DFT results

When trigonal Al$_2$Pt$_2$LaSc [P$\bar{3}$m1] is calculated with mBEEF, the calculated bandgap energy is 0.0 eV.
When orthorhombic Ga$_2$AlCa [Cmcm] is calculated with PBEsol, the calculated bandgap energy is 0.0 eV.
We ran HSE06 on orthorhombic TaWGeSi$_3$ [Amm2] and found that its calculated bandgap energy is 0.0 eV.
We ran HSE06 on tetragonal Al$_2$LiNaTe$_4$ [I$\bar{4}$] and found that its calculated bandgap energy is 3.3 eV.